Task: estimate the r²SCAN result for cubic N1 Nb1 (Fm3̄m, #225) (in tension along [210], other stresses relaxed) (remark: in r2SCAN the structure is unstable, or nearly so, even before it's strained).
Answer: tensile stress (true) at 6.9% extension 14.0 GPa and tensile stress (true) at 7.5% extension 11.2 GPa

Q: What does r²SCAN give for hexagonal Al1 N1 Ti2 (P6₃/mmc, #194) (MAX-phase structure, in tension along [0001], other stresses relaxed)?
A: The tensile stress (true) at 15% extension is 28.6 GPa, the tensile stress (true) at 17.5% extension is 30.3 GPa, the tensile stress (true) at 20% extension is 30.9 GPa, the tensile stress (true) at 22.5% extension is 30.6 GPa and the tensile stress (true) at 25% extension is 29.7 GPa.

Q: What does r²SCAN give for an ordered alloy with Au substituting for 1 of 16 Mo atoms in Mo (Im3̄m, #229) (neutral Mo15Au cell of symmetry Pm-3m, in tension along [100], other stresses relaxed)?
A: The tensile stress (true) at 1% extension is 3.01 GPa, the tensile stress (true) at 2.5% extension is 7.17 GPa, the tensile stress (true) at 5% extension is 13.3 GPa, the tensile stress (true) at 7.5% extension is 18.1 GPa, the tensile stress (true) at 10% extension is 21.3 GPa and the tensile stress (true) at 11.2% extension is 21.9 GPa.

Q: What does GGA-PBEsol give for FeAl (Pm-3m) (in tension along [110], other stresses relaxed)?
A: The tensile stress (true) at 1% extension is 3.00 GPa, the tensile stress (true) at 2.5% extension is 7.28 GPa and the tensile stress (true) at 5% extension is 13.8 GPa.